With DFT-r2SCAN, we obtain for an O atom (bonded to 2 In and 1 Zn; 2.79 Å from the defect) at interstitial H (charge -1; as H on metal; nearest metals Ga at 1.7 Å, Zn at 1.8 Å, Zn at 2.1 Å, Zn at 3.3 Å and Ga at 3.7 Å) in low-density a-InGaZnO$_4$ (ρ = 5.53 g/cm³) (remark: such values missed their lab check; a learned potential made the glass; usually not the lowest form at this charge; includes a lasting rearrangement of the glass) a C_Q (e²qQ/h) of ¹⁷O of 4.93 MHz and an asymmetry parameter η of the electric field gradient tensor of 0.26.